Compound & System & Functional & Remark & Result \\
\hline
CH2C(O)CHN(CH2)CH2O* → CH2NCHC(CH2)O* + HCHO* on Cu(111) & - & harmonic transition-state theory on rev-vdW-DF2 & this method missed its lab check on barriers & log10 k_fwd (s⁻¹) at 200 °C 4.6; log10 k_fwd (s⁻¹) at 300 °C 6.2; log10 k_fwd (s⁻¹) at 400 °C 7.4; log10 k_b (s⁻¹ per site, unit coverages) at 300 °C 10.3 \\
the gas-phase protolysis SiH3N(CH3)2 + HCl → SiH3Cl + HN(CH3)2 & - & transition-state theory with Eckart tunneling on r²SCAN-D4//ωB97X-D3(BJ) & the same calculation in ωB97M-V missed its lab check on rates; overstated, as the saddle lies below the reactants & log10 of the high-pressure-limit rate constant (cm³ molecule⁻¹ s⁻¹) at 100 °C -10.0; log10 of the high-pressure-limit rate constant (cm³ molecule⁻¹ s⁻¹) at 200 °C -10.7; log10 of the high-pressure-limit rate constant (cm³ molecule⁻¹ s⁻¹) at 300 °C -11.2; log10 of the high-pressure-limit rate constant (cm³ molecule⁻¹ s⁻¹) at 400 °C -11.6 \\
Cl-passivated Si(001)-(2×1) & neutral Sb atom on Si's site, 2.36 nm² surface cell & r²SCAN+rVV10 & this method missed its lab check & energy of the atom in the sixth layer relative to the ninth layer 0.00 eV; segregation energy from the ninth atomic layer to the top atomic layer, with that site's Cl gone to the gas as ½ Cl2 (negative if favourable) 0.46 eV \\
low quartz (SiO2) & Au at the Si position (Au_Si), M_tot = 2 μ_B at q = +1, M_tot = 1 μ_B at q = 0 & DD-r²SCAN & such values missed their lab check & emission FWHM at 0 K for electron capture in charge state +1 0.56 eV; emission linewidth at 0 K for hole capture by the 0 charge state 0.54 eV \\
Mo(110) with 8.0 F per nm² on its terrace & etch step *MoF3 + *F → MoF4(g) (the Mo is an adatom, and takes F from the terrace), 1.12 nm² cell & r²SCAN+rVV10 & - & molybdenum-fluorine distance in the transition-state geometry, for the bond that forms 2.46 Å; Mo–F separation at the saddle point (shortest of 3 bonds broken in the reaction) 2.11 Å; Mo–F separation at the saddle point (longest of 3 bonds broken in the reaction) 3.00 Å; lower bound for the TS imaginary mode (magnitude) 187 cm-1 \\
Pca2_1 ZrO2 (101) slab in vacuum (8 cation layers) & polar axis ∥ c, double-sided H2O adsorption at 2 per 37 Å² per face & r²SCAN+rVV10 & not checked against measurements; it may have no barrier to the lower form; only metastable & ⟨M–O⟩ bond length of 2-coordinated O at the negative polar (P⁻) termination 1.96 Å; average Bader charge of O bonded to 2 cations at the negative polar face -1.23 e; ⟨M–O⟩ bond length of 3-coordinated O at the negative polar (P⁻) termination 2.12 Å; average Bader charge of O bonded to 3 cations at the negative polar face -1.32 e; average bond length of OH coordinated to 1 cation on the negatively polarized surface 2.05 Å; mean Bader charge on OH bonded to 1 cation at the negative polar face -0.68 e \\
beta-RhBi2 & structure optimized with r2SCAN, axes chosen so that c > b > a & r2SCAN & without dispersion, so weakly bound layers or chains may lie too far apart & ⟨v_F⟩ 5.08 ×10⁵ m/s \\
β-Si3N4 & Pt at the Si position (Pt_Si), charge -1, spin 1/2, about C1 symmetry, nucleus: N with 2 Si at 1.66 to 1.67 Å and 1 Pt at 1.97 Å, 1.97 Å from the atom with the most spin & r²SCAN on HSE06 geometries & in a test radical the isotropic part was over 25% off the all-electron value & ¹⁴N isotropic hyperfine coupling constant 5.52 MHz; dipolar hyperfine coupling T of ¹⁴N (A∥ = A_iso + 2T) 3.17 MHz \\